First-principles data

DFT (r2SCAN) gives C13H11Br2N2Sb (Cm) (+2% biaxial strain in the (001) plane, other dimensions held) an E_strained − E_unstrained of 0.581 meV per atom and an average in-plane stress (tensile positive) of 0.311 GPa.